## NH₂/NH-terminated β-Si₃N₄(0001) (6.0 and 6.0 nm⁻², respectively), reaction N-H* + N-B(NH2)2* → (N)2B(NH2)* + NH3 (condensation; following N-H* + BCl3 → N-BCl2* + HCl and then N-BCl2* + NH3 → N-BCl(NH2)* + HCl and then N-BCl(NH2)* + NH3 → N-B(NH2)2* + HCl; the grafted B is bonded to one NH of the surface), 1.50 nm² supercell
rev-vdW-DF2//r²SCAN+rVV10 results
remark: not checked against measurements; includes a rearrangement after desorption
E_des of the gas-phase product: -0.13 eV

## hydroxylated α-cristobalite SiO₂(101) surface with a single-silanol density of 4.9 OH/nm², etch step (*O)3SiF + HF(g) + HF(g) → (*O)2SiF2 + *OH + HF(g) (HF breaking the Si-O back bond, with a second HF as the proton's relay), 1.63 nm² surface cell
ωB97M-V//r²SCAN+rVV10 with a CCSD(T) cluster correction results
remark: not checked against measurements; a better way to the gas may need less
desorption energy of the volatile product: 0.34 eV